Calculated properties

We ran PBEsol on ordered Cd0.2Zn0.8Se (space group R3m) and found that its average electron effective mass is 0.08 m0.
We ran PBEsol on SrCaSn2O6 (space group P4/mmm) and found that its average electron effective mass is 0.17 m0.
We ran PBE on rutile ZnF2 (space group P42/mnm) and found that its average electron effective mass is 0.43 m0.
We ran PBEsol on a freestanding sheet of Sn3HfS8 and found that its average electron effective mass is 0.33 m0.
We ran PBEsol on rock salt lithium fluoride (at a pressure of 5 GPa) and found that its average electron effective mass is 0.94 m0.
When zinc-blende GaP (space group F-43m) is calculated with GLLB-SC, the average electron effective mass is 0.32 m0. In the lab, it shows an electron mass of 0.334 m_e (n-type, cyclotron mass, B along [110], pulsed-field cyclotron resonance).
We ran optB88-vdW on Sc2Sb2S3Se3 (space group R3m) (at a pressure of 1 GPa) and found that its average electron effective mass is 0.77 m0.
When ordered Ge0.3Si0.7 (space group Imm2) (+1.6% (001) biaxial strain) is calculated with optB86b-vdW (remark: doubtful: the gap is so narrow that the bands may be inverted), the average electron effective mass is 0.24 m0.
We ran r2SCAN on Li4YTaO6 (space group C2) and found that its average electron effective mass is 0.88 m0.
We ran revPBE on a freestanding sheet of ordered W0.5Mo0.5Te2 (remark: doubtful) and found that its average electron effective mass is 0.51 m0.
We ran GLLB-SC on Cs2PNO6 (space group Pm) (+2% (100) biaxial strain) (remark: doubtful) and found that its average electron effective mass is 4.97 m0.
When TiGeSi4N8 (space group Pm) is calculated with PBE, the average electron effective mass is 1.43 m0.
When HfSiC2 (space group P63mc) is calculated with PBEsol, the average electron effective mass is 0.50 m0.
We ran PBE on SnHf3O8 (space group Pm-3m) and found that its average electron effective mass is 0.29 m0.
We ran PBE+D3(BJ) on BiLiI4 (space group Imma) (+1% (001) biaxial strain, out-of-plane dimension fixed) and found that its average electron effective mass is 0.39 m0.
We ran r2SCAN on potassium zirconate (space group Pnma) ([001]–[010] shear strain: +4.5%) and found that its average electron effective mass is 0.54 m0.
We ran PBEsol on CuInCl4 (space group R-3m) and found that its average electron effective mass is 0.58 m0.
We ran PBEsol on Ti2ZrBa3O9 (space group P4mm) and found that its average electron effective mass is 0.63 m0.
When titanic chloride (space group P2/c) (in the HfCl4 lattice) is calculated with rev-vdW-DF2 (remark: doubtful), the average electron effective mass is 5.41 m0.
When titanium oxydifluoride (space group P4/mmm) (at a pressure of 6 GPa) is calculated with LDA (remark: doubtful), the average electron effective mass is 1.22 m0.
When aluminum trichloride (space group R-3) is calculated with LDA (remark: doubtful), the average electron effective mass is 0.47 m0.
We ran PBE on arsenopyrite iron sulfarsenide and found that its average electron effective mass is 2.65 m0.
We ran PBE+D3(BJ) on CdSnO2 (space group P4/nmm) and found that its average electron effective mass is 0.59 m0.
We ran PBE+D3(BJ) on GaInO3 (space group R3c) (+4.5% [0001] uniaxial strain) and found that its average electron effective mass is 0.18 m0.
When TiHfPbCaO6 (space group Pm) is calculated with r2SCAN (remark: doubtful: the cell's symmetry or starting geometry may have kept it from a lower structure), the average electron effective mass is 1.10 m0.
We ran AM05 on ordered Li0.5K0.5Br (space group P4/mmm) and found that its average electron effective mass is 0.42 m0.
When aluminium oxide (space group Pbcn) is calculated with r2SCAN, the average electron effective mass is 0.38 m0.
When SnHf2SiO8 (space group Cmm2) is calculated with PBE, the average electron effective mass is 0.44 m0.
We ran PBEsol on ordered Mg0.5Cd0.5Te (space group P3m1) and found that its average electron effective mass is 0.11 m0.
When AlInO3 (space group P63/mmc) (-0.75% (0001) biaxial strain) is calculated with LAK, the average electron effective mass is 0.30 m0.
We ran MS2 on CsKSnCl6 (space group F-43m) (-2.4% uniaxial strain along [001]) and found that its average electron effective mass is 0.57 m0.
We ran LDA on Sn3HfS2Se6 (space group P3m1) (-0.8% (0001) biaxial strain) and found that its average electron effective mass is 0.44 m0.